Calculated properties

PET-OMat-S (machine-learned potential) gives a neutral vacant Mg site (VMg) in ordered Mg₀.₅Zn₀.₅O [Pmn2₁, orthorhombic] (+0.8% equibiaxial strain in (001) ∥ {0001}_hex, supercell size: 32 atoms, pure elemental reservoirs) a formation enthalpy of 8.01 eV. GGA-PBE gives neutral Mo on the Cr site (MoCr) in CrMo₂WN₄ [P3̄m1, trigonal] (32-atom simulation cell, with respect to the elemental phases) a formation enthalpy of 0.47 eV. optB88-vdW predicts that a neutral H interstitial (Hᵢ) in TiYGe [P4/nmm, tetragonal] (24-atom simulation cell, with respect to the elemental phases) (remark: doubtful: it includes the strain energy of another functional's geometry) has a formation enthalpy of -0.96 eV. PET-OMat-S+D3(BJ) (machine-learned potential) gives a neutral Cd-on-Hg antisite in Cd3HgTe4 [Pm] (32-atom cell, from the pure elements) a formation enthalpy of -0.55 eV. PET-OMAD-S (machine-learned potential) predicts that a neutral N-on-C antisite in Zr4C3N [Pm-3m] (32-atom cell, from the pure elements) has a formation enthalpy of -2.24 eV. revPBE predicts that neutral Ag on the Ga site (AgGa) in chalcopyrite GaAgS₂ [I4̄2d, tetragonal] (32-atom simulation cell, with respect to the elemental phases) (remark: doubtful: it includes the strain energy of another functional's geometry) has a formation enthalpy of 2.95 eV. MACE-MPA-0 (machine-learned potential) gives a neutral C interstitial (Cᵢ) in B1 InN (32-atom simulation cell, In-rich chemical potentials) a formation enthalpy of 2.87 eV. SevenNet-0 (machine-learned potential) gives a neutral vacant O site (VO) (site 3 of 4) in Zn₅MgO₆ [R3, rhombohedral] (24-atom simulation cell, with respect to the elemental phases) a formation enthalpy of 4.56 eV.